Simulation summary

Formula; Case; Method; Remark; O 1s XPS binding energy shift (initial-state approximation) referenced to the mean of all O sites in the defect-free film [eV]; Initial-state oxygen 1s core-electron binding energy minus that of the same atom without the defect [eV]
low-density a-InGaZnO4 model with ρ = 4.75 g·cm⁻³; "O atom (bonded to 1 In and 2 Ga; 2.93 Å from the defect) at an O vacancy holding one H (charge -1; as H on metal; the missing O was bonded to 2 In and 1 Zn; nearest metals In at 2.1 Å, In at 2.1 Å, Zn at 2.2 Å, Zn at 2.7 Å and Zn at 3.6 Å)"; r2SCAN; "not checked against measurements; a learned potential made the glass; metals trap two of the electrons, and in HSE06 such forms are almost never as stable as charge +1; without the cell's charged background, about 0.2 eV higher per unit of positive charge; with the core hole its sign may differ"; 0.42; -0.12